Simulation summary

formula	space group	case	functional	remark	A(⁹¹Zr) principal value (smallest in magnitude) [MHz]	⁹¹Zr principal hyperfine coupling constant of intermediate magnitude [MHz]	⁹¹Zr principal hyperfine coupling constant of largest magnitude [MHz]
monoclinic ZrO2	-	gallium replacing zirconium paired with an oxygen-site vacancy, charge +2, spin 1/2, on the O site with 3 Zr at a mean 2.09 Å, about C1 symmetry, nucleus: Zr with 7 O at 2.04 to 2.30 Å, 4.47 Å from the atom with the most spin	DFT-HSE06	the isotropic part is numerically unsure by about 3 MHz; the isotropic part lacks core polarization	-0.58	-0.65	-2.71
ZrSiO4	I41/amd	vacancy of O next to a vacancy of Si, charge -1, spin 1/2, about C1 symmetry, nucleus: Zr with 8 O at 1.92 to 2.38 Å, 4.51 Å from the atom with the most spin	DFT-HSE06	this charge is never the stable one; the isotropic part is numerically unsure by about 3 MHz; the isotropic part lacks core polarization	-3.13	-3.27	-5.27
HfZrO4	Pc	Al on Zr's site next to F on O's site, polar orthorhombic phase, Hf and Zr in alternate (001) planes, charge -1, spin 1/2, on the O site with 1 Hf and 2 Zr at a mean 2.11 Å, about C1 symmetry, nucleus: Zr with 7 O at 2.06 to 2.29 Å, 3.49 Å from the atom with the most spin	DFT-HSE06	hardly checked against measurements for such a metal; much of the isotropic part may be the PAW potential's error; the isotropic part is numerically unsure by about 3 MHz; the orbital term is left out, and may be large; the isotropic part lacks core polarization	6.46	10.8	12.6